DFT results

According to TM, TiAgB (Cmcm, no. 63) ((100) plane strained biaxially by +2.4%, remaining dimensions unchanged) has a near-Fermi-level density of states (DOS, window half-width ≈ 0.2 eV) of 0.443 states/eV per atom, an energy difference ΔE with respect to the unstrained lattice of 15.51 meV/atom and a mean in-plane normal stress in the tension-positive convention of 8.179 GPa.

According to DFT-PBEsol, VNi3 (I4/mmm) (on the lattice of TaNi3) (remark: doubtful: the average over energy may be far from the value at the Fermi level itself, and can even change the other way) has a near-Fermi-level density of states (DOS, window half-width ≈ 0.2 eV) of 0.761 states/eV per atom.

According to PBEsol+U, rutile vanadium dioxide (P42/mnm, no. 136) has a near-Fermi-level density of states (DOS, window half-width ≈ 0.2 eV) of 0.098 states/eV per atom, a spin polarization near E_F of 100 % and a maximum local spin moment of 1.022 Bohr magnetons.

At the DFT-PBEsol level, Hf2RhZn (P4/mmm, no. 123) shows a near-Fermi-level density of states (DOS, window half-width ≈ 0.2 eV) of 0.577 states/eV per atom, a Fermi velocity averaged over the Fermi surface of 4.339 10⁵ m/s, a VRH shear modulus G of 48.06 GPa, an E_VRH of 130.6 GPa, a second-order elastic constant C11 of 204.8 GPa and a second-order elastic constant C12 of 145.7 GPa.

According to DFT-PBEsol, CaMg6Y (P4/mmm, no. 123) has a near-Fermi-level density of states (DOS, window half-width ≈ 0.2 eV) of 0.784 states/eV per atom.

According to LDA (VWN), MnRh2Sb (Fm-3m, no. 225) (same cell size and shape as MnCo2Sb) has a near-Fermi-level density of states (DOS, window half-width ≈ 0.2 eV) of 0.993 states/eV per atom, a Fermi velocity averaged over the Fermi surface of 2.702 10⁵ m/s, a spin polarization near E_F of -41.22 % and a maximum local spin moment of 3.469 Bohr magnetons.

According to DFT (LDA), rutile-type iridium oxide ([100], [001] shear strain component = +3.38%) has a near-Fermi-level density of states (DOS, window half-width ≈ 0.2 eV) of 0.483 states/eV per atom.

At the DFT-r2SCAN level, NbRu5 (Cmmm, no. 65) shows a near-Fermi-level density of states (DOS, window half-width ≈ 0.2 eV) of 0.980 states/eV per atom.

According to LAK, Sc2IrNi3 (R-3m) has a near-Fermi-level density of states (DOS, window half-width ≈ 0.2 eV) of 0.900 states/eV per atom.

At the r²SCAN+SOC level, Hf2Ta2CN3 (Cmmm, no. 65) shows a near-Fermi-level density of states (DOS, window half-width ≈ 0.2 eV) of 0.289 states/eV per atom.

At the DFT-r2SCAN level, ScAu2Ga (Fm-3m, no. 225) shows a near-Fermi-level density of states (DOS, window half-width ≈ 0.2 eV) of 0.407 states/eV per atom, a Fermi velocity averaged over the Fermi surface of 7.952 10⁵ m/s, an isotropically averaged Drude plasma energy of 6.418 eV and a direction-averaged ρλ of 10.50 10⁻¹⁶ Ω m².

According to optB88-vdW, WRh (Pmma) (+1.2% biaxial strain in the (010) plane) has a near-Fermi-level density of states (DOS, window half-width ≈ 0.2 eV) of 0.751 states/eV per atom and a Fermi velocity averaged over the Fermi surface of 5.189 10⁵ m/s.